{"formula": "herzenbergite (stannous sulfide)", "case": "-2% axial strain in the [001] direction", "xc": "r2SCAN", "lowest Γ-point phonon frequency excluding acoustic modes (imaginary reported as negative) [cm^-1]": 37.55, "average lattice thermal conductivity at 300 K [W/(m·K)]": 2.583, "average κL at 300 K (isotopically pure) [W/(m·K)]": 2.644, "measured": "unstrained SnS (Pnma): thermal conductivity = 3.03 W/(m K) (single crystal, 298 K, lattice part, before Se alloying)"}
{"formula": "Pb4SnS2Te3", "sg": "Cm", "xc": "PBEsol", "lowest Γ-point phonon frequency excluding acoustic modes (imaginary reported as negative) [cm^-1]": 24.54}
{"formula": "MoYRa2O6", "sg": "Fm-3m", "case": "-0.75% (001) biaxial strain", "xc": "r2SCAN", "lowest Γ-point phonon frequency excluding acoustic modes (imaginary reported as negative) [cm^-1]": 89.21}
{"formula": "hcp aluminium", "xc": "SevenNet-0 (machine-learned potential)", "lowest Γ-point phonon frequency excluding acoustic modes (imaginary reported as negative) [cm^-1]": 123.1}
{"formula": "MgHg2ZnTe4", "sg": "R3m", "xc": "r2SCAN", "lowest Γ-point phonon frequency excluding acoustic modes (imaginary reported as negative) [cm^-1]": 17.90}
{"formula": "In2BiRbCl6", "sg": "R3", "xc": "SevenNet-l3i5 (machine-learned potential)", "lowest Γ-point phonon frequency excluding acoustic modes (imaginary reported as negative) [cm^-1]": 36.66}
{"formula": "SnLiP", "sg": "P3m1", "xc": "vdW-DF-C09", "lowest Γ-point phonon frequency excluding acoustic modes (imaginary reported as negative) [cm^-1]": 178.3}
{"formula": "barium metavanadate (BaV2O6)", "sg": "C2/m", "xc": "HSE06", "lowest Γ-point phonon frequency excluding acoustic modes (imaginary reported as negative) [cm^-1]": 76.82}